| Compound | Space group | Case | Method | Remark | dε(+1/0)/dP, referenced to the VBM [meV/GPa] | Pressure coefficient of the energy separation from the (+1/0) level up to the CBM [meV/GPa] |
|---|---|---|---|---|---|---|
| α-quartz SiO2 | P3221 | Hf on Si's site next to Zr on Si's site, in its lowest form at each charge | DFT-r2SCAN | the pair may not be bound; depends on the cell's size; one charge would lose its carrier to a band; not checked against measurements | 128 | -35 |